First-principles data

| compound | symmetry | theory | result |
|---|---|---|---|
| monoclinic La₄Si₄I₃ | C2/m, #12 | r²SCAN+rVV10 | Bader partial charge averaged over La sites 1.47 e; Bader partial charge averaged over Si sites -0.95 e; Bader partial charge averaged over I sites -0.70 e |
| BaScIn2 | P4/mmm | r2SCAN meta-GGA | Bader partial charge averaged over Ba sites 1.07 e; Bader partial charge averaged over Sc sites 1.38 e; Bader partial charge averaged over In sites -1.22 e |
| AmBr2 | Pnma | r²SCAN+rVV10 | Bader partial charge averaged over Am sites 1.48 e; Bader partial charge averaged over Br sites -0.74 e |
| 2H-MoSe2 | P63/mmc | r²SCAN+rVV10 | Bader partial charge averaged over Mo sites 1.06 e; Bader partial charge averaged over Se sites -0.53 e |
| tetragonal Ga₃Pt₁₂Mo | P4/mmm, #123 | r2SCAN meta-GGA | Bader partial charge averaged over Mo sites 1.31 e; Bader partial charge averaged over Pt sites -0.35 e; Bader partial charge averaged over Ga sites 0.97 e |
| tetragonal Ga₄Sm₉ | I4/m, #87 | r2SCAN meta-GGA | Bader partial charge averaged over Sm sites 0.88 e; Bader partial charge averaged over Ga sites -1.92 e |
| cubic AlSc₃ | Pm3̄m, #221 | r2SCAN meta-GGA | Bader partial charge averaged over Sc sites 0.93 e; Bader partial charge averaged over Al sites -2.37 e |
| Ca2PdAg6 | C2/m | r2SCAN meta-GGA | Bader partial charge averaged over Ca sites 1.36 e; Bader partial charge averaged over Pd sites -0.88 e; Bader partial charge averaged over Ag sites -0.31 e |
| monoclinic Ni₂Ba | P2₁/m, #11 | r²SCAN+rVV10 | Bader partial charge averaged over Ba sites 0.83 e; Bader partial charge averaged over Ni sites -0.42 e |
| trigonal Ga₂Pt₂CaSr | P3̄m1, #164 | r2SCAN meta-GGA | Bader partial charge averaged over Sr sites 1.41 e; Bader partial charge averaged over Ca sites 1.41 e; Bader partial charge averaged over Pt sites -1.55 e; Bader partial charge averaged over Ga sites 0.14 e |
| YAl2 | Fd-3m | r2SCAN meta-GGA | Bader partial charge averaged over Y sites 1.39 e; Bader partial charge averaged over Al sites -0.69 e |
| rhombohedral AgFr₅Sb₂ | R3̄m, #166 | r²SCAN+rVV10 | Bader partial charge averaged over Fr sites 0.65 e; Bader partial charge averaged over Ag sites -0.45 e; Bader partial charge averaged over Sb sites -1.40 e |
| monoclinic NpAcTl₂Se₄ | P2/m, #10 | r²SCAN+rVV10 | Bader partial charge averaged over Tl sites 0.55 e; Bader partial charge averaged over Ac sites 1.97 e; Bader partial charge averaged over Np sites 1.79 e; Bader partial charge averaged over Se sites -1.22 e |
| tetragonal Ga₄Zn₃MgSr₂ | P4̄m2, #115 | r2SCAN meta-GGA | Bader partial charge averaged over Sr sites 1.36 e; Bader partial charge averaged over Mg sites 1.45 e; Bader partial charge averaged over Zn sites -0.39 e; Bader partial charge averaged over Ga sites -0.75 e |
| orthorhombic AuRhLa₂ | Amm2, #38 | r2SCAN meta-GGA | Bader partial charge averaged over La sites 1.36 e; Bader partial charge averaged over Rh sites -1.30 e; Bader partial charge averaged over Au sites -1.43 e |
| tetragonal Fe₃MnZr₄ | P4/mmm, #123 | r2SCAN meta-GGA | Bader partial charge averaged over Zr sites 1.15 e; Bader partial charge averaged over Mn sites -0.85 e; Bader partial charge averaged over Fe sites -1.25 e |